Calculated properties

[r2SCAN+U] B2FeO6V (space group P312, No. 149): shear modulus = 95 GPa, E = 246 GPa
[r2SCAN] Sr2LaTaO6 (space group P21/c): shear modulus = 59 GPa, E = 155 GPa
[r2SCAN] AlC2Fe2Ta (space group P63/mmc, No. 194): shear modulus = 98 GPa, E = 248 GPa
[r2SCAN] AuMg2Pt (space group Fm-3m, No. 225): shear modulus = 31 GPa, E = 84 GPa